Simulation summary

1. iron monoaluminide [Pm-3m, #221], +1% uniaxial strain along [001]: EAM (force field) energy relative to the unstrained cell 0.182 meV/atom, uniaxial stress, positive in tension 0.398 GPa
2. silica [P6222, #180], +1.2% biaxial strain in the (10-10) plane: SevenNet-0 (machine-learned potential) energy relative to the unstrained cell 2.582 meV/atom, mean in-plane stress, positive in tension 2.459 GPa
3. PdAu [R-3m, #166], +2.25% biaxial strain in the (10-10) plane, other dimensions held: EAM (force field) energy relative to the unstrained cell 17.71 meV/atom, mean in-plane stress, positive in tension 7.471 GPa
4. 2H-tin disulfide, -2.4% biaxial strain in the (0001) plane, other dimensions held: PBE+D3(BJ) energy relative to the unstrained cell 13.96 meV/atom, mean in-plane stress, positive in tension -4.278 GPa
5. Ba2TiTaO6 [P4/mmm, #123], -2% biaxial strain in the (110) plane: DFT (PBEsol) (remark: doubtful) energy relative to the unstrained cell 13.41 meV/atom
6. ordered Hf1.5Zr1.5N2 [Cm, #8], -1% uniaxial strain along [001]: PET-OMat-S (machine-learned potential) energy relative to the unstrained cell 1.270 meV/atom, uniaxial stress, positive in tension -2.870 GPa
7. ordered Ta0.5Nb0.5As0.25P0.75 [Pmm2, #25], -1.2% uniaxial strain along [100]: PET-OMat-S (machine-learned potential) energy relative to the unstrained cell 1.671 meV/atom, uniaxial stress, positive in tension -2.707 GPa
8. Cd3Hg2Zn2Te7 [R3m, #160], +1.5% biaxial strain in the (0001) plane: Stillinger-Weber (force field) energy relative to the unstrained cell 3.790 meV/atom, mean in-plane stress, positive in tension 1.238 GPa